Compound; Space group; Method; Result
Ca2 Sb4 Sc1 Zr1; P2/m; r²SCAN+rVV10; "unscreened plasma energy of the conduction electrons 2.93 eV; unscreened plasma energy (minimum over polarisation directions) 2.21 eV; lowest bulk plasmon energy 14.90 eV; solar absorptance αs (opaque) 58 %; T_lum (film thickness 10 nm) 49 %; spectral width of the hyperbolic regime 0.00 eV"
Nb2 Ta4 W5; P-1; r2SCAN meta-GGA; "lightness (L*) 79; color coordinate a* 1; b* value 3; C* 3"
Ce1 Ga1 Rb1 S4; P21/m; r²SCAN+rVV10; "density-of-states mass of conduction electrons 26 m_0; effective density of states in the conduction band at 300 K 3.3e+21 per cm³; energy separation to the next conduction band 0.00 eV; hole effective mass 0.66 m_0; hole DOS effective mass 1.2 m_0; effective valence band density of states (300 K) 3.4e+19 per cm³"
Ba1 In2 Te4; I4/m; r²SCAN+rVV10 shifted to the HSE06 gap; "RI (long-wavelength limit) 2.81; high-frequency dielectric constant ε∞ 7.87; refractive index at a wavelength of 589 nm 3.29; double refraction at long wavelengths 0.224; birefringence Δn at 589 nm 0.345; optical absorption edge at 1 μm⁻¹ (direct transitions only) 2.40 eV"